Calculations on a sheet of HfSTe (biaxially strained in plane by +0.75%) with DFT (PBE) yield a mean distance to the nearest neighbour of 2.688 Å, a height between the outermost atoms of 3.365 Å, a shortest distance from Hf to its first shell of neighbours of 2.563 Å and a longest distance from Hf to its first shell of neighbours of 2.563 Å.